Simulation summary

When a neutral Ni vacancy (next to 4 Ga, 6 Ni and 2 Pt) in PtNi5Ga2 (space group I4/mmm) (32-atom cell) is calculated with r²SCAN, the mean density of states in a window of roughly ±0.4 eV centred on EF is 0.699 states/eV per atom, the spin polarization near EF is -49.75 %, the net spin magnetization integrated over the cell is 7.362 Bohr magnetons and the largest local magnetic moment (spin contribution) is 0.548 Bohr magnetons.